Simulation summary

Si₂CN₄ (No. 41), Be_Si by DFT-r2SCAN → closest beryllium–nitrogen distance, charge state -1 1.69 angstrom, off-center displacement of Be (charge state -1) 0.13 angstrom, closest beryllium–nitrogen distance, charge state -2 1.69 angstrom, off-center displacement of Be (charge state -2) 0.02 angstrom